{"compound": "AsP", "system": "(112̄0)-oriented film, approximately 9 Å thick, with Ge on the outermost As sites", "method": "DFT (PBE)", "calculated band gap [eV]": 0.00}
{"compound": "SnGe2", "space_group": "Imm2", "method": "DFT (PBE)", "calculated band gap [eV]": 0.00}
{"compound": "Ca3CTe", "space_group": "Pm-3m", "system": "Bi substituting for Te, 1 in 7", "method": "DFT (PBEsol)", "remark": "doubtful: it includes the strain energy of another functional's geometry", "substitution energy [eV]": 0.56}
{"compound": "MnFe2Ni9", "space_group": "P-3m1", "system": "(0001) surface, 18.2 Å film", "method": "DFT (PBEsol)", "mean distance to the nearest neighbour [Å]": 2.449, "distance between the film's outermost nuclei [Å]": 16.09, "shortest distance between two atoms [Å]": 2.424}